When adsorbed SiHOC(CH3)(CHC(CH3)(O)) on Ni(111) is calculated with rev-vdW-DF2, the r(Si–H) within the adsorbate is 1.50 Å.

When SiH2N(C(CH3)(NCH3))(CH3)(ad) on the iridium (111) crystal face is calculated with rev-vdW-DF2, the r(Si–H) within the adsorbate is 1.50 Å.

When cyclo[C(CF3)CHC(CF3)OSiHO] adsorbed on Rh(111) is calculated with rev-vdW-DF2, the r(Si–H) within the adsorbate is 1.48 Å.

We ran rev-vdW-DF2 on Si3H8 adsorbed on Si-terminated CoSi2(111) (remark: an adsorbed state has a lower form, perhaps behind a barrier) and found that its r(Si–H) within the adsorbate is 1.50 Å and its Si-Si bond length of the adsorbed species is 2.35 Å.